Si(110), with one H on each top Si atom, etch step (*Si)(*SiH)2SiH + CF2(g) → (*SiH)2SiH-CF2-*Si (CF2 inserting into the Si-Si back bond), 1.25 nm² cell | RPBE//r²SCAN+rVV10 (remark: r2SCAN+rVV10 missed its lab check on barriers) | forward barrier from the adsorbed state 1.94 eV | E(TS) − E(separated reactants) 2.03 eV | reverse activation energy 2.31 eV | overall energy barrier (largest rise from any state to a later one) 2.03 eV
α-quartz SiO2(0001) with a geminal silanol density of 9.7 nm⁻², etch step (*O)2SiF2 + HBr(g) → (*O)SiBrF2 + *OH (HBr breaking the Si-O back bond), simulation cell of 1.44 nm² | rev-vdW-DF2//r²SCAN+rVV10 (remark: r2SCAN+rVV10 missed its lab check on barriers) | forward barrier from the adsorbed state 1.73 eV | E(TS) − E(separated reactants) 1.24 eV | reverse activation energy 0.56 eV